r²SCAN run on Zn2CuNi6 (space group C2/m, monoclinic) finished: ΔE_f = -0.1 eV atom⁻¹
r²SCAN run on Ir3Rh3Nb2 (space group Pmmm, orthorhombic) finished: ⟨ε_2^inter⟩ (800–2500 nm) = 32
r2SCAN+U shifted to the HSE06 gap run on V2P3O12 (space group P-1, triclinic) finished: n(589 nm) at 37° from the b axis = 2.37, refractive index n for 589 nm light polarised at 29° to the c axis = 2.49, refractive index for 589 nm light polarised at an angle of 59° to the a-axis = 2.81
r²SCAN run on Sc2AsTe (space group R-3m, rhombohedral) finished: ΔE_f = -1.5 eV atom⁻¹